DFT results

At the r²SCAN on r²SCAN+rVV10 geometries level, a C atom (in C3H7Cl2Si; bonded to 3 H and C) of reacted Si(nPr)Cl3 (split into C3H7Cl2Si (on Ru) and Cl (on Ru)) on clean (0001) surface of ruthenium (coverage 0.99 per nm²) (remark: other products may be lower; the hole is probably overscreened in this small cell; a charge-transfer final state, so the main line may lie higher) shows a Q_Bader of C (final state, incl. core-hole charge) of -1.11 e and an increase in the adsorbate's Bader electron population with the core hole (an overestimate of the charge transfer) of 0.54.

According to RPBE//rev-vdW-DF2, SiHF3 surface species on a Mo5Si3(110) slab with silicon termination (remark: the same calculation in rev-vdW-DF2 missed its lab check; some starts fell apart, so it may be short-lived) has an adsorption energy E_ads (negative = bound) of 0.10 eV and a ΔE_form with HF, SiH4 and H2 gases as the energy reference of -3.42 eV.

At the RPBE + harmonic transition-state theory on rescaled rev-vdW-DF2 geometries and vibrations level, inward migration of H at the IrSi(011) surface with Si termination (axes b < a < c, 1.3 H atoms/nm², from its most stable site on the surface to that up to 2.15 Å deep, no tunneling) (remark: not checked against measurements) shows a log₁₀ rate constant (s⁻¹) at 200 °C of -1.8, a log₁₀ rate constant (s⁻¹) at 300 °C of 0.8 and a log₁₀ rate constant (s⁻¹) at 400 °C of 2.6.

According to HSE06 on r²SCAN+rVV10 geometries, monoclinic (P21/c) Hf0.5Zr0.5O2 with Al on 12.5% of the cation sites and Nb on 12.5% of the cation sites (stress-free, one quasi-random Hf12Zr12Al4Nb4O64 cell) (remark: not checked against measurements) has a computed band-gap energy (counting any defect levels) of 4.40 eV.

At the rev-vdW-DF2 level, an ordered monolayer of the alkyne C8H6 (R-C≡CH → RCC* + ½ H2, R = phenyl) on (110) face of bare tungsten (4.72 molecules per nm², 2 per cell) (remark: not checked against measurements) shows a monolayer formation energy per molecule from the uncoated substrate and the vapor (negative values favorable) of -3.96 eV, a reaction energy per unit area relative to the uncoated surface and gas-phase molecules (negative = favorable) of -18.7 eV/nm² and a Φ_bare of 5.06 eV.

At the r²SCAN+rVV10 level, a T-phase (P42/nmc) ZrO2 (100) film with 8 layers of metal ions and vacuum on both sides (indexed on a 3.6 × 3.6 × 5.2 Å cell, with 3 HF taken up on each face per 37 Å² cell) (remark: not checked against measurements; it may have no barrier to the lower form; sensitive to the arrangement of H; only metastable) shows a mean bond length in cation plane 1 from the higher-E_vac surface of 2.081 Å, a mean bond length in cation plane 2 from the higher-E_vac surface of 2.159 Å, a mean bond length in cation plane 3 from the higher-E_vac surface of 2.166 Å, a mean bond length in cation plane 4 from the higher-E_vac surface of 2.159 Å, a mean bond length in cation plane 5 from the higher-E_vac surface of 2.138 Å and a mean bond length in cation plane 6 from the higher-E_vac surface of 2.133 Å.

At the ωB97M-V//PBE0-D3(BJ) level, the gas-phase reaction Al(hfac)3 + H2O → Al(OH)(hfac)2 + Hhfac (hfac: hexafluoroacetylacetonato) (remark: not checked against measurements; the saddle lies below the separated products; the barrier from the reactants' complex may be much higher) shows a one-step barrier height in enthalpy at 298 K with respect to the free reactants of 88.6 kJ/mol, a single-step Gibbs energy of the transition state relative to separated reactants at 298 K and 1 bar of 128 kJ/mol, a single-step Gibbs energy of the transition state relative to separated reactants at 500 K and 1 bar of 157 kJ/mol and a single-step Gibbs energy of the transition state relative to separated reactants at 700 K and 1 bar of 186 kJ/mol.

According to transition-state theory on HSE06-D3(BJ)//r²SCAN+rVV10, H2 adsorbed on a full inhibitor layer of chlorotrimethylsilane (bound by SiMe3Cl + H* → SiC3H9* + HCl; 2.7 per nm²) on a-Al2O3 (7.2 OH/nm²) (1.11 nm² cell, gas at 10 Pa) (remark: r2SCAN+rVV10 missed its lab check on layers' densities and losses; one patch of a glass that a learned potential made; the slab has a lower form) has a base-10 logarithm of the equilibrium fractional coverage of the intact adsorbate at 250 °C, without reactions of -8.9.

At the PBEsol + defect scattering theory level, a W-on-Si substitution in NiSi2 (space group Fm-3m) (remark: not checked against measurements; the real crystal may never be dilute in its defects) shows a residual resistivity per atomic percent in the dilute limit of 51.0 μΩ cm per at.%.

At the HSE06 on r²SCAN geometries level, a Zn atom (bonded to 4 O; 3.88 Å from the defect) (the higher in coupling of 2 such) at an O vacancy holding one H (charge -1; as H on metal; the missing O was bonded to 4 Zn; nearest metals Zn at 1.8 Å, Zn at 1.8 Å, Zn at 2.2 Å, Zn at 2.7 Å and Zn at 3.3 Å) in amorphous Ga-Zn oxide (Ga:Zn = 1:5) (remark: such values missed their lab check; a learned potential made the glass; metals trap two of the electrons, and in HSE06 such forms are almost never as stable as charge +1) shows a ⁶⁷Zn NMR quadrupolar coupling parameter C_Q of 10.7 MHz.

At the r²SCAN ΔSCF level, a pair made of a C-on-O substitution and a N-on-O substitution in monoclinic HfO2 (space group P2_1/c) (charge +3, on the O site with 3 Hf at 2.04 to 2.14 Å, atom: C with 1 N at 1.18 Å and 2 Hf at 2.41 to 2.47 Å, part of the defect) (remark: such values missed their lab check) shows a C 1s core-level shift with respect to the carbon interstitial in the +4 charge state of -4.90 eV, an initial-state component of the C 1s XPS chemical shift, referenced to the carbon interstitial in the +4 charge state of -4.39 eV and a final-state contribution to the C 1s core-level shift relative to interstitial C in charge state +4 of -0.51 eV.

At the TASK on r²SCAN geometries level, InAs (F-43m) with Si on 1.56% of the As sites (2.8×10²⁰ cm⁻³) (periodic array of neutral dopants, at the undoped r2SCAN+rVV10 lattice, no spin-orbit coupling) (remark: not checked against measurements) shows a Fermi level position below the valence band maximum of the undoped host at the same hole concentration with a jellium background of 0.119 eV.

At the r²SCAN+rVV10 level, tetragonal Hf0.5Zr0.5O2 (P42/nmc) (clamped to the polar phase's (111) plane at 0% biaxial strain, in its own lowest orientation, one quasi-random Hf16Zr16O64 cell) shows a Hf effective coordination number of 6.6, an average bond distance of Hf to its bonded neighbors of 2.139 Å, a Zr effective coordination number of 6.6, an average bond distance of Zr to its bonded neighbors of 2.153 Å, an O effective coordination number of 3.3 and an average bond distance of O to its bonded neighbors of 2.146 Å.

At the rev-vdW-DF2 level, the reaction CH3O* → CH3* + O* on Co(0001) shows a stretched C-O bond length in the TS geometry (bond breaking) of 1.90 Å, a magnitude of the TS imaginary frequency with the slab atoms held fixed of 590 1/cm, a net charge on the adsorbate at the saddle point (Bader partitioning) of -0.70 e and a ZPE correction to Ea,fwd of -0.11 eV.

According to transition-state theory on HSE06-D3(BJ)//r²SCAN+rVV10, the reaction Si-H* + SnCl4 → Si-Cl* + SnHCl3 on Si(100)-(2×1), with one H on each dimer atom (1.18 nm² cell, gas at 10 Pa) (remark: r2SCAN+rVV10 missed its lab check on sticking probabilities) has a log10 of the net rate per site in s⁻¹ at 150 °C, ignoring competing reactions of -6.0, a log10 of the net rate per site in s⁻¹ at 250 °C, ignoring competing reactions of -4.8, a log10 of the net rate per site in s⁻¹ at 350 °C, ignoring competing reactions of -4.0 and a log10 of the net rate per site in s⁻¹ at 450 °C, ignoring competing reactions of -3.4.

According to r²SCAN+rVV10 with HSE06 band edges, Si in an interstitial position in h-BN (remark: a lower state may be missing; such peaks were too low in GaN) has a luminescence peak if a centre of charge +1 captures an electron radiatively of 1.53 eV.

According to a mean-field microkinetic model on optB88-vdW//rev-vdW-DF2 (worse than guessing on published processes), thermal ALD of Rh on Rh(211) using CpRh(C2H4)2 followed by H2 (doses: 10 Pa for 2 s then 100 Pa for 10 s, with 5 s purges) (remark: this model missed its lab check; every site acts as a step edge in the model; the precursor already loosens a ligand as it lands; the model has no sink for the precursor's carbon, so any that stays limits growth) has a minimum ALD-window substrate temperature (50–400 °C scanned) of 300 °C.

At the r2SCAN level, a Zn atom (bonded to 4 O at 1.91 to 2.05 Å) in amorphous InGaZnO4 (cooled at 270 K/ps) (defect-free, quenched sample 4) (remark: such values missed their lab check; a learned potential made the glass) shows a ⁶⁷Zn NMR quadrupolar coupling parameter C_Q of 21.4 MHz and a quadrupolar asymmetry parameter ηQ of 0.30.

According to harmonic transition-state theory on r²SCAN+rVV10//rev-vdW-DF2, MoCl4(ads) → MoCl3(ads) + Cl(ads) on Mo(110) at a Cl precoverage of 8.0 nm⁻² (1.12 nm² cell) (remark: the same calculation in rev-vdW-DF2 missed its lab check on clean surfaces' barriers; the barrier may be far too high, as the path may not begin at the reactant's lowest pose; any barrier to entering the layer is left out; may be too fast, as any rise to the separated fragments isn't counted) has a base-10 logarithm of the reaction probability per incident gas molecule at 300 °C, if not blocked by the layer of -5.8.

At the r²SCAN+rVV10 level, the etch step (*O)3Si(OH) + HF(g) → (*O)3SiF + H2O(g) (HF replacing OH, with a neighbouring group of the surface as the proton's relay) on amorphous SiO2 with 4.1 OH per nm² (at a site where one Si atom starts bonded to O at 1.59, O at 1.61, O at 1.64, O at 1.65 Å, 1.45 nm² cell) (remark: this method missed its lab check on barriers; one patch of a glass that a learned potential made; one site of one small amorphous model; the surface is metastable, as it has a lower form) shows an intrinsic barrier from the adsorbed state of 0.69 eV, a TS energy relative to separated reactants of -0.09 eV and a reverse barrier from an intermediate of 0.44 eV.

According to B2GP-PLYP-D3(BJ)//ωB97X-D3(BJ), the reaction BH2F(g) + e⁻ → BHF⁻(g) + H(g) (remark: not checked against measurements) has a thermochemical threshold at 0 K of 4.21 eV.

At the CCSD(T)//ωB97X-D3(BJ) level, the gas-phase dissociative ionization e⁻ + CoH(CO)2 → Co(CO)2⁺ + H + 2 e⁻ (remark: not checked against measurements) shows a thermochemical threshold at 0 K of 9.14 eV.

According to ωB97X-D3(BJ), the gas-phase reaction Ru(C2H5)Cp(CO)2 + B(OH)(OSiH3)2 → Ru(OB(OSiH3)2)Cp(CO)2 + C2H6 (second reactant: a molecular model of boron's hydroxyl; surface modeled: silica) has a S(TS) − ΣS(isolated starting reactants) at 298 K and 1 bar for step 1 of 2 on the singlet path of -187.5 J/(mol K) and a ZPE contribution to ΔH‡ referenced to infinitely separated reactants (singlet channel, step 1 of 2) of -9.3 kJ/mol.

According to r2SCAN, In dissolved interstitially in a-SiCN:H with 39% H (charge +1, Fermi level at mid-gap, mean over cells' lowest sites) (remark: not checked against measurements; the glass is a bond-switching model; the glass settled further in some cells) has a solution energy referenced to bulk In of 1.45 eV and a solution energy relative to an isolated In atom of -0.94 eV.